GB diffusion of Hf in the Σ5 (210)[001] symmetric tilt GB of fcc Ir / RPBE (remark: the same calculation in r2SCAN missed its lab check) / substitutional Hf energy relative to the most stable Hf site there 0.00 eV / substitutional hafnium–iridium vacancy pair energy relative to the most stable hafnium state there 0.55 eV / relative energy of the Hf interstitial or interstitialcy, referenced to the most stable Hf state there 1.56 eV